First-principles data

Crystal, Symmetry, Case, Method, Remark, Result
SrCu12, "C2/m, monoclinic", "neutral vacancy on the Cu sublattice (10-fold site), 26-atom cell, Cu-rich", HSE06, doubtful: it includes the strain energy of another functional's geometry, defect formation energy 0.9 eV
VMo2, "I4/mmm, tetragonal", -, r2SCAN, -, lattice constant a 3.091 Å; lattice constant c 9.270 Å; density 9.104 g/cm³; mean distance to the nearest neighbour 2.671 Å; shortest distance between two atoms 2.671 Å
HfTa5C6, P4/mmm, "Si substituting for C (site 3 of 4), 1 in 24", SOGGA, -, density of states within about 0.4 eV of the Fermi level 0.301 states/eV per atom
SrPt2CuGa, "I-4m2, tetragonal", "(100) slab, 8.3 Å film", r2SCAN, -, theoretical band gap 0.0 eV